compound; symmetry; case; theory; result
Sr4AgCuO8; No. 12; -; MACE-MPA-0 (machine-learned potential); "G_VRH 47.97 GPa; Young's modulus (Voigt–Reuss–Hill average) 124.1 GPa"
Pb2CGe; No. 156; -; DFT-PBE; "elastic tensor component C44 18.69 GPa; Poisson's ratio (Voigt–Reuss–Hill average) 0.321; polycrystalline P-wave velocity 3.074 km/s; isotropic aggregate VS 1.579 km/s; θD^el 176.7 K"
ordered AlP0.5As0.5; No. 166; +2% biaxial strain in the (0001) plane; DFT-PBE; volume 17.8 Å3/atom
Zn3S2Te; No. 119; -; PET-OMAD-S (machine-learned potential); formation enthalpy -0.64 eV atom⁻¹